Simulation summary

1. Ba2Rh2In [C2/c, No. 15]: r²SCAN rigidity modulus 19 GPa, Young modulus 52 GPa
2. NaGaSe2 [I4/mcm, No. 140]: r²SCAN rigidity modulus 14 GPa, Young modulus 37 GPa
3. Ta3Re [Immm, No. 71]: GGA-PBEsol density ρ 18.12 g/cc, decomposition energy ΔEd (compound minus competing phases) 8 meV per atom, electronic DOS g(EF) 0.69 per eV per atom
4. GaWO3(OH)3 [P6_3, No. 173]: r2SCAN+rVV10 density ρ 5.02 g/cc, decomposition energy ΔEd (compound minus competing phases) 62 meV per atom, cohesive energy Ec 4.96 eV/atom
5. Hf3HgB4Bi [P3m1]: GGA-PBEsol rigidity modulus 42 GPa, Young modulus 111 GPa
6. AgW19Te6Se32 [R3, No. 146]: r2SCAN+rVV10 average volume per atom 23 A^3/atom
7. MgSc4ZrN6 [C2/m, No. 12]: HSE computed minimum direct energy gap 2.30 eV, computed fundamental gap including spin–orbit effects 1.21 eV
8. tetragonal spinel zinc germanate: r2SCAN+rVV10 E_f -1.8 eV/atom
9. Cu6AuO8 [Immm, No. 71], (011)-oriented surface: PET-MAD, on structures that it relaxed and DFT didn't (remark: on the first side of (011), O next to Cu, H to O) H2O dissociation barrier from the adsorbed state, with energies and relaxed structures from a machine-learned interatomic potential 0.30 eV, transition-state energy for H2O dissociation (MLIP energies and geometries) -0.76 eV, co-adsorption energy of neighbouring H2O fragments from a machine-learning interatomic potential at its own optimised geometries -1.20 eV
10. AgCuZnGeS4 [I-4, No. 82], (123)-oriented surface: r²SCAN (remark: may be polar) surface energy 0.6 J m-2
11. Ti2WMoC4 [P6_3mc, No. 186], (10-10)-oriented surface: RPBE Ead of N using RPBE -0.71 eV
12. LiMnSe2 [P-3m1, No. 164]: r²SCAN (remark: the magnetic order is undecided) largest atomic magnetic moment 3.97 μ_B, saturation magnetic polarisation Js 0.61 T, magnitude of the spin polarisation P at the Fermi energy 100 %, energy gain of the FM state over the most stable alternative spin configuration 0.0 meV per magnetic atom
13. CsLaTi2O6 [P4/mmm, No. 123]: HSE computed minimum direct energy gap 3.89 eV
14. Ho6Ni13Si3 [R-3m]: r²SCAN (remark: 4f moments left out) total magnetic moment per atom 0.0 Bohr magnetons per atom
15. Li4Sr4Sb3As [Pm, No. 6]: a fit to the RPA's screening (on r2SCAN's bands) inverse range of the dielectric screening 1.15 Å⁻¹
16. Te24O49 [P1, No. 1]: r2SCAN+rVV10 EST(h⁺) 1.13 eV, single-particle level of the hole polaron measured from the VBM 2.35 eV
17. La3Pd3Bi4 [I-43d, No. 220], (110)-oriented surface, slab: large: r²SCAN r²SCAN adsorption energy of H -0.28 eV, ΔE_ads(CO) at the r²SCAN level -1.17 eV, ΔE(H*) − ΔE(CO*) computed with r2SCAN 0.89 eV
18. Sc2Ti19Al39 [Pmmm], interstitial H: r²SCAN binding energy of a single interstitial H atom 1.00 eV, relaxation volume of one H interstitial -0.1 Å³, H-induced change in net cell magnetic moment (one atom added) -1.84 μ_B
19. Ge2SiSe4Br4 [P222, No. 16]: a learned potential, harmonic, on a structure that the potential relaxed and DFT didn't lowest Γ-point optical phonon frequency from a machine-learned potential (negative if imaginary) 24 cm-1, ML-potential frequency of the top Gamma-point phonon excluding the LO shift 488 cm-1, lowest cell-doubling zone-boundary phonon frequency (MLIP, imaginary modes shown as negative) -14 cm-1, frequency of the most unstable phonon mode with a machine-learned interatomic potential (negative, or 0 if all modes are stable) -14 cm-1, highest phonon wavenumber calculated with a machine-learning force field 507 cm-1
20. Hg13Te12 [P-42m, No. 111], spin-unpolarized: r2SCAN+rVV10 computed electronic band gap 0.0 eV
21. Ir32ZnAl31 [R3m, No. 160]: r²SCAN total magnetic moment per atom 0.0 Bohr magnetons per atom
22. rucklidgeite (PbBi2Te4): r2SCAN+rVV10 total magnetic moment per atom 0.0 Bohr magnetons per atom
23. LuAg3Sb2S6 [R-3, No. 148]: r2SCAN+rVV10 computed electronic band gap 1.5 eV
24. NaIn2AlF6 [Fm-3m]: r²SCAN computed minimum direct energy gap 3.55 eV
25. AcNiRu [Imma, No. 74], (213)-oriented surface: r²SCAN surface energy 1.1 J m-2
26. TeClF5 [P1]: r2SCAN+rVV10 total magnetic moment per atom 0.0 Bohr magnetons per atom
27. La2Hg5Ga3 [Cmmm, No. 65]: r²SCAN average volume per atom 25 A^3/atom
28. K2AgSb [Cmcm, No. 63]: r²SCAN total magnetic moment per atom 0.0 Bohr magnetons per atom
29. CsZn4Ga5Se12 [P1, No. 1]: r2SCAN+rVV10 bulk modulus B 42 GPa
30. K2PdHg2 [Cmce, No. 64], (131)-oriented surface: r2SCAN+rVV10 vacuum work function 2.5 eV
31. CoSb2 [P21212]: r²SCAN total magnetic moment per atom 0.0 Bohr magnetons per atom
32. InGa3(BO3)4 [P2_1/c, No. 14], (12-2)-oriented surface: band alignment in G0W0 (on r2SCAN's bands) E_vac − E_VBM at the G0W0 level 9.90 eV, EA (G0W0, most stable surface) 3.05 eV